Simulation summary

6H-SiC [P63mc] by PBEsol → structural energy difference relative to the R3m form -0.26 meV/atom